[transition-state theory on rev-vdW-DF2//r2SCAN+rVV10 (no better than guessing on published processes)] a-WO3 (4.1 OH/nm², model of W native oxide) vs. a-SiO2 (4.1 OH/nm²), initial uptake of (1,3-cyclohexadiene)(p-cymene)ruthenium with no inhibitor, precursor at 10 Pa (remark: this method missed its lab check on sticking probabilities; first steps on ideal surfaces, not a film's selectivity; one patch of a glass that a learned potential made; the limits are for a further step that takes 1 s or no time; the slab has a lower form; this approach missed its lab check on selectivity; uptake on SiO2 may be too low; uptake on oxidised W may be too low): lower limit of log10 of the uptake rate on oxidised W over that on SiO2 (150 °C) = -11.8, lower limit of log10 of the uptake rate on oxidised W over that on SiO2 (250 °C) = -9.2, lower limit of log10 of the uptake rate on oxidised W over that on SiO2 (350 °C) = -8.0, upper limit of log10 of the uptake rate on oxidised W over that on SiO2 (150 °C) = -0.7, upper limit of log10 of the uptake rate on oxidised W over that on SiO2 (250 °C) = 2.3, upper limit of log10 of the uptake rate on oxidised W over that on SiO2 (350 °C) = 3.4